Calculated properties

Crystal & Space group & Theory & Remark & Formation energy [eV per atom] \\
\hline
Au$_2$O$_8$Sr$_5$ & I4/mmm & DFT (r2SCAN) & doubtful: two programs disagree under PBEsol & -2.23 \\
ordered Rb$_{0.2}$Na$_{0.8}$I & C2/m & DFT (r2SCAN) & - & -1.63 \\
Au$_6$Co$_2$Ga$_6$Ni & R3 & DFT (PBEsol) & - & -0.11 \\
ordered MgSn$_{0.5}$Si$_{0.5}$P$_2$ & I-4 & r²SCAN+rVV10 & - & -0.46 \\
ordered Zn$_{0.1}$Cd$_{0.1}$Hg$_{0.8}$S$_{0.4}$Se$_{0.6}$ & C222 & DFT-LDA & doubtful: it includes the strain energy of another functional's geometry & -0.35 \\
ScInAlN3 & C2/c & DFT (PBEsol) & - & -0.95 \\
ZrTa2WC4 & R3m & MACE-MPA-0 (machine-learned potential) & - & -0.53 \\
Ag2AlF5 & Immm & hybrid DFT (HSE06) & - & -2.45 \\